According to r²SCAN, a C dangling bond (backed by three Si, a C adatom over a second-layer C) with added F near the interface of nitrided SiO2 on the polar faces of 4H-SiC (0.4 Å into the amorphous SiO2 from interface 1, the Si face, (0001), of 4H-SiC against nitrided SiO2) (remark: one site in one model; the site was built around H, so may be tight; a lower structure may be missing; not checked against measurements) has a passivation reaction energy (negative if exothermic) exchanging atoms with F2 molecules (Fermi level at mid-gap of 4H-SiC) of -3.40 eV and a passivation reaction energy (negative if exothermic) from HF, releasing 1/2 H2 (Fermi level at mid-gap of 4H-SiC) of -0.58 eV.

According to HSE, a complex of one arsenic vacancy and 2 fluorine atoms near the interface of Al2O3 on the cation-terminated In0.5Ga0.5As(001) surface (In0.5Ga0.5As side, 2.0 Å from interface 1, i.e. the upper (001) face of In0.5Ga0.5As with cation termination meeting Al2O3) (remark: one site in one model; includes a wider rearrangement of the stack; not checked against measurements) has a passivation reaction energy (negative if exothermic) exchanging atoms with F2 molecules (Fermi level at mid-gap of In0.5Ga0.5As) of -7.47 eV and a passivation reaction energy (negative if exothermic) from 2 HF, releasing H2 (Fermi level at mid-gap of In0.5Ga0.5As) of -1.66 eV.

At the HSE level, F added to a regular Si-Si bond near the interface of SiO2 on Si-strained Si0.75Ge0.25(001) (Si0.75Ge0.25 side of interface 1, d = 1.6 Å) (remark: one site in one model; not checked against measurements) shows a passivation reaction energy (negative if exothermic) exchanging atoms with F2 molecules (Fermi level at mid-gap of Si0.75Ge0.25) of -2.95 eV and a passivation reaction energy (negative if exothermic) from HF, releasing 1/2 H2 (Fermi level at mid-gap of Si0.75Ge0.25) of -0.04 eV.

According to HISS, a Si dangling bond (backed by two Si and one Ge, a centre of the Pb family) with added F near the interface of SiO2 on Si0.5Ge0.5(001) coherently strained to Si (Si0.5Ge0.5 side of interface 1, d = 0.9 Å) (remark: one site in one model; the site was built around H, so may be tight; a lower structure may be missing; not checked against measurements) has a passivation reaction energy (negative if exothermic) exchanging atoms with F2 molecules (Fermi level at mid-gap of Si0.5Ge0.5) of -5.08 eV and a passivation reaction energy (negative if exothermic) from HF, releasing 1/2 H2 (Fermi level at mid-gap of Si0.5Ge0.5) of -2.04 eV.

At the HSE level, a near-interface O vacancy complexed with 2 F atoms at Al2O3/Ge(001) (d = 0.4 Å from interface 1 (upper Ge(001)/a-Al2O3 interface) into amorphous Al2O3) (remark: one site in one model; not checked against measurements) shows a passivation reaction energy (negative if exothermic) exchanging atoms with F2 molecules (Fermi level at mid-gap of Ge) of -7.06 eV and a passivation reaction energy (negative if exothermic) from 2 HF, releasing H2 (Fermi level at mid-gap of Ge) of -1.25 eV.

At the r²SCAN level, N-for-O substitution with extra F near the interface of a-SiO2 capping a-InGaZnO4 (model 2) (depth in a-InGaZnO4 = 1.5 Å, relative to interface 1) (remark: one site in one model; includes a wider rearrangement of the stack; an unsure charge correction; its depth differs with its charge; not checked against measurements) shows a passivation reaction energy (negative if exothermic) exchanging atoms with F2 molecules (Fermi level at mid-gap of amorphous InGaZnO4) of -3.11 eV and a passivation reaction energy (negative if exothermic) from HF, releasing 1/2 H2 (Fermi level at mid-gap of amorphous InGaZnO4) of -0.29 eV.

According to HSE, a Si dangling bond (backed by three O) after F addition, near the SiO2/Si(001) interface (model 2) (depth in a-SiO2 = 2.6 Å, relative to interface 1) (remark: one site in one model; the site was built around H, so may be tight; a lower structure may be missing; not checked against measurements) has a passivation reaction energy (negative if exothermic) exchanging atoms with F2 molecules (Fermi level at mid-gap of Si) of -6.19 eV and a passivation reaction energy (negative if exothermic) from HF, releasing 1/2 H2 (Fermi level at mid-gap of Si) of -3.29 eV.